fluorine-terminated TiN(111) with fluorine on every site that the next nitrogen layer would occupy, reaction Mo(CO)6 → Mo(CO)5* + CO, supercell area of 0.93 nm² by rev-vdW-DF2//r2SCAN+rVV10 (remark: r2SCAN+rVV10 missed its lab check on barriers; the saddle may be that of another motion) → activation energy from the adsorbed state 1.61 eV, energy of the transition state with respect to the separated reactants 1.30 eV
H-terminated GaN(0001) apart from the reaction site, reaction SiH4(g) + NH2* → NH(SiH3)* + H2(g) (exchange with a surface group; the two bonds swap partners) at a surface Ga atom, H on 3 of every 4 surface atoms, including a neighbouring Ga, 1.05 nm² slab cell by HSE06-D3(BJ)//r2SCAN+rVV10 (remark: not checked against measurements; a higher saddle may lie on the way; the saddle covers only a later part of the step; the surface rearranged as it relaxed) → barrier height with respect to the start of the path 1.28 eV, ETS − E(separated reactants) -0.48 eV, Eb,rev referenced to the adsorbed products 0.39 eV
methylated amorphous SiO2 (a model of SiOCH), with 2.8 Si-CH3 and 1.4 OH per nm², reaction EtSH → SEt* + H* (by S-H scission, opening one of the surface's Si-O bonds; EtSH = ethanethiol), 1.45 nm² cell by optB88-vdW//r2SCAN+rVV10 (remark: r2SCAN+rVV10 missed its lab check on barriers; one patch of a glass that a learned potential made; the slab may have a lower form) → activation energy from the adsorbed state 1.57 eV, energy of the transition state with respect to the separated reactants 0.79 eV
(100) silicon with a 2×1 dimer reconstruction and every dimer atom singly F-terminated, etch step (*O)(*Si)(*SiF)SiF + HF(g) → (*Si)(*SiF)SiF2···*OH (HF adding across the Si-O back bond; O inserted in one of its back bonds), in-plane cell area of 1.18 nm² by r2SCAN+rVV10 (remark: this method missed its lab check on barriers) → activation barrier relative to the adsorbed reactants 1.13 eV, energy of the transition state with respect to the infinitely separated reactants 0.69 eV, Ea,rev 0.46 eV
a-Si3N4 with an areal density of 4.3 per nm² for NH2 and 4.3 per nm² for NH, reaction N-H* + HfCpCl3 → N-Hf(C5H5)Cl2* + HCl (HfCpCl3 = trichloro(cyclopentadienyl)hafnium), supercell area of 1.16 nm² by HSE06-D3(BJ)//r2SCAN+rVV10 (remark: r2SCAN+rVV10 missed its lab check on barriers; its edge-sharing tetrahedra may be unusually reactive; one patch of a glass that a learned potential made; the slab has a lower form) → activation energy from the adsorbed state 0.83 eV, energy of the transition state with respect to the separated reactants -0.87 eV, highest barrier measured from an on-path minimum 1.03 eV
W(110) with 3.5 Cl/nm² on the terrace, etch step *WOCl3 + *Cl → WOCl4(g) (the W is an adatom, and takes Cl from the terrace), cell area 1.13 nm² by r2SCAN+rVV10 (remark: not checked against measurements; the products lie above the transition state; the saddle covers only part of the step; the saddle may be that of another motion) → reaction barrier with respect to the path's starting point 0.86 eV, overall energy barrier, desorption included (largest energy rise from any state to any later state) 6.12 eV
a-Ta2O5 (4.7 OH/nm²), reaction C6H6N* + H2O → aniline + OH* at a full inhibitor layer of aniline (bound by aniline + OH* → C6H6N* + H2O; 3.9 per nm²), supercell area of 1.27 nm² by HSE06-D3(BJ)//r2SCAN+rVV10 (remark: r2SCAN+rVV10 missed its lab check on layers' densities and losses; one patch of a glass that a learned potential made; the slab has a lower form) → activation energy from the adsorbed state 0.58 eV, energy of the transition state with respect to the separated reactants -0.20 eV, reaction energy to the adsorbed products, relative to the separated reactants -1.22 eV, ΔE_rxn (separated reactants → separated products) 0.24 eV, energy cost of desorbing the volatile by-product 1.45 eV
hydroxylated rutile SnO2(110) with 4.7 terminal OH and 4.7 bridging OH per nm², reaction (O)2Sn(NMe2)2* + H2O → (O)2Sn(NMe2)(OH)* + HNMe2 (co-reactant's ligand exchange; following O-H* + Sn(NMe2)4 → O-Sn(NMe2)3* + HNMe2 and then O-H* + O-Sn(NMe2)3* → (O)2Sn(NMe2)2* + HNMe2; the grafted Sn is bonded to two O of the surface), surface supercell of 1.29 nm² by HSE06-D3(BJ)//r2SCAN+rVV10 (remark: r2SCAN+rVV10 missed its lab check on barriers; a lower path may exist; sensitive to the slab's thickness; the starting fragment isn't quite the equation's) → activation barrier relative to the adsorbed state 0.59 eV, ETS − E(separated reactants) -0.14 eV, Eb,rev referenced to the adsorbed products 0.87 eV, overall activation energy, largest rise from any state to a later one, with desorption included 0.90 eV
otherwise H-terminated Si0.5Ge0.5(001)-(2×1), coherently strained to Si (−2.0% strain), reaction SiH2Cl2(g) → SiH2Cl* + Cl* (dissociative adsorption) at the two atoms of one dimer (bare Si and bare Si), surface supercell of 2.36 nm² by rev-vdW-DF2//r2SCAN+rVV10 (remark: r2SCAN+rVV10 missed its lab check on barriers; one random arrangement of the alloy) → activation barrier relative to the adsorbed state 0.12 eV, ETS − E(separated reactants) -0.25 eV, Ea,rev 1.90 eV, max(Ej − Ei) over all states i and later states j of the reaction path 0.12 eV
fluorinated m-HfO2(-111) with 18.3 F/nm², ligand transfer F* + HCOOH → HCOO* + HF, which hands HCOO to a top Hf atom (originally bonded to 5 F and 3 O), cell area 1.31 nm² by RPBE//r2SCAN+rVV10 (remark: r2SCAN+rVV10 missed its lab check on barriers; the saddle may be that of another motion; the starting site has a lower form; the surface is metastable, as it has a lower form) → activation barrier relative to the adsorbed state 1.63 eV, ETS − E_separated reactants 1.43 eV, reverse barrier height referenced to the adsorbed products 0.05 eV
clean Si(001)-(2×1) under +1.5% biaxial strain, reaction P (adatom) + Si (top layer) → P (top layer) + Si (adatom) (an adatom's exchange into the top layer), surface supercell of 2.44 nm² by HSE06-D3(BJ)//r2SCAN+rVV10 (remark: not checked against measurements; a bare dimer is flat rather than buckled in some state; on this stretched face a flat dimer may be lower) → forward reaction barrier, Ea,fwd 0.94 eV, Ea,rev 0.34 eV
hydroxylated (-111) surface of monoclinic ZrO2, bearing 4.5 bridging OH groups per square nanometre, reaction O-H* + ZrCp(NMe2)3 → O-Zr(C5H5)(NMe2)2* + HNMe2 (first ligand exchange), surface supercell of 1.33 nm² by HSE06-D3(BJ)//r2SCAN+rVV10 (remark: r2SCAN+rVV10 missed its lab check on barriers; the saddle covers only part of the step; the saddle may be that of another motion) → activation barrier from an intermediate 0.21 eV, ETS − E(separated reactants) -2.37 eV, Eb,rev referenced to the adsorbed products 0.41 eV, overall activation energy, largest rise from any state to a later one, with desorption included 0.32 eV